Q: What does r²SCAN give for CdAg2SiTe3S (space group #8)?
A: The shear modulus is 15 GPa and the Young's modulus is 40 GPa.